At the HSE06 on r2SCAN+rVV10 geometries level, a stack of 5 WS₂ monolayers arranged as AbA BcB AbA BaB AbA (sites lettered from the bottom, anions in capitals) (remark: not checked against measurements) shows an E_v(Γ) vs. top-surface vacuum level of -5.513 eV, a layer-resolved VBM weight (layer 1, numbered bottom to top) of 8 %, a layer-resolved VBM weight (layer 2, numbered bottom to top) of 35 %, a layer-resolved VBM weight (layer 3, numbered bottom to top) of 35 %, a layer-resolved VBM weight (layer 4, numbered bottom to top) of 18 % and a layer-resolved VBM weight (layer 5, numbered bottom to top) of 3 %. At the DFT-LDA level, a 5-layer stack of WSe2 in AbA BcB AbA CaC AcA stacking (sites lettered from the bottom, anions in capitals) (remark: not checked against measurements) shows a vacuum-aligned VBM (upper-side vacuum) of -4.985 eV and an E_CBM − E_vac (top side) of -4.052 eV. According to rev-vdW-DF2, a 5-layer stack of MoS2 in AbA BcB CbC BcB CbC stacking (sites lettered from the bottom, anions in capitals) (remark: not checked against measurements) has a vacuum-aligned VBM (upper-side vacuum) of -5.552 eV and an E_CBM − E_vac (top side) of -4.610 eV. At the optB86b-vdW level, a 5-layer stack of BN in Ab Ca Ac Ba Ab stacking (sites lettered from the bottom, anions in capitals) (remark: not checked against measurements) shows a vacuum-aligned VBM (upper-side vacuum) of -6.009 eV and an E_CBM − E_vac (top side) of -1.889 eV.